Simulation summary

With r2SCAN+rVV10, we obtain for wurtzite AlN alloyed with B at 25% of cation sites, with B filling contiguous (0001) planes in turn (Al36B12N48 periodic cell, no epitaxial constraint, relaxed lattice) an average Z*_Born(B) for directions perpendicular to c of 2.11 e, a mean Z*∥(B), parallel to c of 2.07 e, an average Z*_Born(Al) for directions perpendicular to c of 2.56 e, a mean Z*∥(Al), parallel to c of 2.81 e, an average Z*_Born(N) for directions perpendicular to c of -2.45 e and a mean Z*∥(N), parallel to c of -2.62 e.